First-principles data

crystal  space group  lab value  functional  result
fluorite-type LaH₂  Fm-3m  density 5.14 g/cm³ (fcc)  r2SCAN  density 5.15 g/cm³; energy above competing phases -17 meV/atom; cohesive energy 3.60 eV/atom; states at Fermi level 0.30 per eV per atom
Zn₅Ca₃Ge  Ima2  -  r2SCAN  density 4.67 g/cm³; energy above competing phases 7 meV/atom; cohesive energy 2.36 eV/atom; states at Fermi level 0.42 per eV per atom
Sr3N2  P-3m1  -  r2SCAN  density 3.85 g/cm³; energy above competing phases 88 meV/atom; cohesive energy 3.59 eV/atom; states at Fermi level 0.33 per eV per atom
SrZnGe  P-6m2  -  r2SCAN  density 5.07 g/cm³; energy above competing phases 29 meV/atom; cohesive energy 2.98 eV/atom; states at Fermi level 0.34 per eV per atom
Mn₂CaN₂  I4/mmm  -  r2SCAN  density 4.72 g/cm³; energy above competing phases 199 meV/atom; cohesive energy 4.22 eV/atom
RhO₂H  P2₁3  -  r2SCAN+D4  density 7.29 g/cm³; energy above competing phases 36 meV/atom
PtCo  P6₃/mmc  PtCo (phase not stated): density 15.74 g/cm³ (annealed, partially ordered)  PBE  density 15.45 g/cm³; energy above competing phases 62 meV/atom; cohesive energy 5.30 eV/atom; states at Fermi level 1.09 per eV per atom
SrCrO3  Pm-3m  -  r2SCAN+U  density 5.58 g/cm³
BiLi₂Cs  Fm-3m  -  r2SCAN+rVV10  density 5.05 g/cm³; energy above competing phases 213 meV/atom; cohesive energy 2.05 eV/atom
Nb₅UB₄  P4/m  -  PBE  density 9.37 g/cm³; energy above competing phases 255 meV/atom; cohesive energy 7.02 eV/atom; states at Fermi level 0.64 per eV per atom
TaInS₃I  P2₁  -  r2SCAN+rVV10  density 5.23 g/cm³; energy above competing phases 50 meV/atom; cohesive energy 4.52 eV/atom; states at Fermi level 0.29 per eV per atom
GaIrY  Pnma  -  PBE  density 10.07 g/cm³; energy above competing phases -58 meV/atom; cohesive energy 5.58 eV/atom; states at Fermi level 0.59 per eV per atom